Pb5GeSe3S3 (space group P4/mmm) / PET-MAD-S 1.6 (machine-learned potential) / compression modulus: 53 GPa
Lu3In5 (space group Cmmm) / HSE06 hybrid DFT / compression modulus: 60 GPa
MgZrCo2 (space group Fm-3m) / EAM (force field) / compression modulus: 136 GPa
Cd3HgSe4 (space group R3m) / r2SCAN meta-GGA / compression modulus: 51 GPa